bare Ru(0001), reaction Ru(acac)2(CO)2 → Ru(acac)(CO)2* + acac* (Ru(acac)2(CO)2 = bis(acetylacetonato)dicarbonylruthenium) at a full inhibitor layer of butanethiol (bound by BuSH → C4H9S* + ½ H2; 5.7 per nm²), 1.57 nm² cell
functional: rev-vdW-DF2//r²SCAN+rVV10
remark: not checked against measurements; a structure isn't fully relaxed; a surface atom is drawn up, over an unknown barrier; from a constrained structure, not a true saddle
transition-state energy relative to the separated reactants: 7.63 eV
activation barrier from the adsorbed state: 8.15 eV
inhibitor-induced shift in transition-state energy (inhibited minus uninhibited surface, each at its best site): 10.36 eV

bare TiN(100), reaction [C5H9O2]* + Mo(CO)6 → [C5H9O2]Mo(CO)5* + CO at a full inhibitor layer of pivalic acid (bound by tBuCOOH → C5H9O2* + ½ H2; 3.9 per nm²), 1.78 nm² cell
functional: rev-vdW-DF2//r²SCAN+rVV10
remark: not checked against measurements; from a constrained structure, not a true saddle; the reference layer relaxed to a lower form
transition-state energy relative to the separated reactants: 5.47 eV

bare W(110) surface, reaction [C4H9S]* + MoCl5 → Cl* + [C4H9S]MoCl4 at a full inhibitor layer of butanethiol (bound by BuSH → C4H9S* + ½ H2; 6.1 per nm²), less one molecule per cell,, 1.48 nm² supercell
functional: optB88-vdW//r²SCAN+rVV10
remark: not checked against measurements; from a constrained structure, not a true saddle; the reference layer relaxed to a lower form; the top may be a constrained point on the way into the layer
transition-state energy relative to the separated reactants: -0.94 eV

bare Cu(111) surface, reaction [C3H2N2]H* + HfCl4 → [C3H2N2]HfCl3* + HCl at a full inhibitor layer of imidazole (bound by imidazole → C3H3N2* + ½ H2; 6.1 per nm²), 1.48 nm² supercell
functional: rev-vdW-DF2//r²SCAN+rVV10
remark: not checked against measurements
transition-state energy relative to the separated reactants: 1.88 eV
activation barrier from the adsorbed state: 2.28 eV
overall reaction energy, separated reactants to separated products: 1.77 eV

amorphous SiO2 with 4.1 OH per nm², reaction [C4H12NSi]* + Mo(MeCp)(CO)2(NO) → [C4H12NSi]Mo(MeCp)(CO)(NO)* + CO (Mo(MeCp)(CO)2(NO) = dicarbonyl(methylcyclopentadienyl)(nitrosyl)molybdenum) at a full inhibitor layer of bis(dimethylamino)dimethylsilane (bound by SiMe2(NMe2)2 + H* → SiC4H12N* + C2H7N; 2.1 per nm²), 1.45 nm² cell
functional: optB88-vdW//r²SCAN+rVV10
remark: not checked against measurements; an unconfirmed saddle; one patch of a glass that a learned potential made; the slab has a lower form
transition-state energy relative to the separated reactants: 0.95 eV
activation barrier from the adsorbed state: 1.96 eV

amorphous HfO2 with 6.7 OH per nm², reaction [C4H9S]* + ZrCp(NMe2)3 → NMe2* + [C4H9S]Zr(C5H5)(NMe2)2 (ZrCp(NMe2)3 = (cyclopentadienyl)tris(dimethylamido)zirconium) at a full inhibitor layer of butanethiol (bound by BuSH + OH* → C4H9S* + H2O; 3.3 per nm²), 1.19 nm² cell
functional: r²SCAN+rVV10
remark: not checked against measurements; from a constrained structure, not a true saddle; one patch of a glass that a learned potential made
transition-state energy relative to the separated reactants: 0.39 eV
activation barrier from the adsorbed state: 1.20 eV

bare Mo(110) surface, reaction Hf(MeCp)2Me2 → HfC12H13* + H* + CH3* + CH3* (in which further bonds part too; Hf(MeCp)2Me2 = dimethylbis(methylcyclopentadienyl)hafnium), 1.12 nm² supercell
functional: rev-vdW-DF2//r²SCAN+rVV10
remark: r2SCAN+rVV10 missed its lab check on barriers; a higher saddle may lie on the way; crowded by its periodic images; other bonds change too
transition-state energy relative to the separated reactants: -2.15 eV
largest barrier from a minimum on the path itself: 0.24 eV